First-principles data

DFT (PBEsol) predicts that a neutral W-on-Zn antisite (W_Zn) in cubic double perovskite WZnBa2O6 (calculated in a cell of 40 atoms) (remark: doubtful: two programs disagree under PBEsol) has a largest on-site spin moment of 0.950 Bohr magnetons.
DFT (PBE) predicts that Ta [Im-3m, no. 229] has a density of states within about 0.2 eV of the Fermi energy of 1.351 states/eV per atom and an average vF of 5.871 10⁵ m/s.
DFT (PBE) gives the (11-20) surface of CdSe [P63/mmc] (6.1 Å film) an ionization energy of 5.75 eV. Measurements on CdSe (wurtzite, P63mc) find an ionisation energy of 6.62 eV (photothreshold).
DFT (PBEsol) gives Zn5S4Se(11-20) surface [R3m, no. 160] (t_film = 5.7 Å) an electron affinity (EA) of 3.51 eV.
DFT (PBE) predicts that a neutral Si monovacancy (V_Si) (site 1 of 2) in SiO2 [C2, no. 5] (36-atom cell, O-rich growth conditions) (remark: doubtful: it includes the strain energy of another functional's geometry) has a defect formation enthalpy ΔHf of 5.04 eV.
DFT (PBE) gives intermetallic Sc4Al3Ru [Im-3m, no. 229] an atomic volume of 18.6 Å^3/atom.
revPBE gives a (100) surface slab of magnesium iron fluoride MgFeF4 (~10 Å thick ({110} of the parent tetragonal lattice), outermost F replaced by H) a magnetic moment of 0.67 μB per atom.
DFT (r2SCAN) predicts that Bi substituting for Se (Bi_Se) in a sheet of WSSe (doped with 14.3% bismuth) (remark: doubtful) has a WF of 4.78 eV.
PBE+D3(BJ) predicts that a two-dimensional (2D) nanosheet of tungsten molybdenum sulfide WMo3S8 [Cm, no. 8] (2 layers thick) (remark: doubtful) has an electron affinity (EA) of 4.12 eV.
DFT (PBEsol) predicts that Sc2CO [R-3m, no. 166] has a theoretical Eg of 0.00 eV.
PET-OMat-S (machine-learned potential) predicts that spinel In2NiO4 has a Voigt–Reuss–Hill shear modulus of 27.83 GPa, a VRH Young's modulus of 78.19 GPa, an elastic stiffness constant C11 of 145.1 GPa, an elastic stiffness constant C12 of 132.6 GPa, an elastic stiffness constant C44 of 65.74 GPa and a highest Γ-point phonon frequency of the simulation cell of 558.8 cm-1.
DFT (PBE) gives the magnesium cadmium oxide Mg4CdO5 [Immm, no. 71] an atomic volume of 10.5 Å^3/atom.